{"compound": "clean m-ZrO₂(-111)", "system": "O atom (bonded to C, and to Zr of the surface; O-C 1.27 Å, O-surface Zr 2.20 Å) of intact adsorbed W(CO)6, adsorbed at an areal density of 0.75/nm²", "method": "PBEsol ΔSCF on r²SCAN+rVV10 geometries", "remark": "its lab check passed, but had no case like this", "binding energy Eb of the oxygen 1s level with respect to the vacuum level of the surface without adsorbates (calibrated to one measured line) [eV]": 536.30, "O 1s binding energy shift relative to the substrate peak [eV]": 0.96}
{"compound": "clean monoclinic HfO₂(-111) surface", "system": "recoil ejection of Hf from the surface, kick 25° from the outward normal at a random open azimuth to the Hf atom, which has 6 Hf-O bonds to the surface and lies 0.91 Å below the highest atom, 1.31 nm² cell at 0 K, one trajectory after a recoil of 28.91 eV, the departing fragment being the kicked atoms with any ligands that hung on them, less any that have broken away", "method": "r²SCAN molecular dynamics", "remark": "may be off, as the trajectory didn't conserve energy well", "force pulling the departing fragment back at t = 11.1 fs [eV/Å]": 5.37, "force pulling the departing fragment back at t = 21.53 fs [eV/Å]": 6.08, "force pulling the departing fragment back at t = 32.93 fs [eV/Å]": 5.88, "force pulling the departing fragment back at t = 44.68 fs [eV/Å]": 3.66, "force pulling the departing fragment back at t = 59.83 fs [eV/Å]": 7.21, "force pulling the departing fragment back at t = 74.12 fs [eV/Å]": 9.27}
{"compound": "tetragonal perovskite barium metatitanate", "system": "point defect La_{Ti}, under the most favourable growth conditions for the dopant, Δμ_La = -7.53 eV and Δμ_Ti = -8.88 eV relative to the elemental phases", "method": "r²SCAN with HSE06 band edges", "remark": "the perfect host is probably unstable at 0 K; not checked against measurements", "formation energy E_f of the defect with charge +1 for a Fermi level at the top of the valence band [eV]": 2.09}
{"compound": "SiO₂(101) surface (α-cristobalite) bearing 4.9 OH/nm² as single silanols", "system": "reaction O-H* + O-SiCl3* → (O)2SiCl2* + HCl (later ligand exchange; following O-H* + SiCl4 → O-SiCl3* + HCl; the grafted Si is bonded to one O of the surface), slab model with a 1.63 nm² lateral cell", "method": "RPBE//r²SCAN+rVV10", "remark": "r2SCAN+rVV10 missed its lab check on barriers", "barrier height [eV]": 1.65, "reverse activation energy from the adsorbed products [eV]": 1.50}